Task: estimate the HSE06 hybrid DFT result for the Co$_{\mathrm{Hf}}$ defect in monoclinic hafnia (charge -1, spin 2, about C1 symmetry, nucleus: O with 3 Hf at 2.12 to 2.22 Å and 1 Co at 2.17 Å, 2.17 Å from the atom with the most spin).
Answer: p contribution to the site's PAW-sphere spin magnetisation 0.073 electrons

Task: estimate the HSE06 hybrid DFT result for the Sn$_{\mathrm{Si}}$ defect in α-quartz silica [P3$_2$21, no. 154] (charge -1, spin 1/2, about C1 symmetry, nucleus: O with 1 Si at 1.58 Å and 1 Sn at 1.98 Å, 1.98 Å from the atom with the most spin) (remark: a lower, rearranged state exists).
Answer: p contribution to the site's PAW-sphere spin magnetisation 0.028 electrons

Q: What does HSE06 hybrid DFT give for the P$_{\mathrm{Al}}$ defect in α-aluminum oxide (charge -3, spin 1/2, about C1 symmetry, nucleus: O with 3 Al at 1.77 to 1.83 Å, 2.38 Å from the atom with the most spin) (remark: this charge is never the stable one)?
A: The p contribution to the site's PAW-sphere spin magnetisation is 0.059 electrons.